amorphous InGaZnO4 (cooled at 3 K/ps), O atom (bonded to 1 In, 1 Ga and 1 Zn; 3.49 Å from the defect) at an O vacancy holding one H (charge -1; as H on metal; the missing O was bonded to 1 Ga and 2 Zn; nearest metals Ga at 1.8 Å, Zn at 2.0 Å, Zn at 2.7 Å, Ga at 3.0 Å and Ga at 3.3 Å); LAK on r2SCAN geometries (remark: such values missed their lab check; a learned potential made the glass; metals trap two of the electrons, and in HSE06 such forms are almost never as stable as charge +1; includes a lasting rearrangement of the glass); quadrupole coupling C_Q of ¹⁷O 3.98 MHz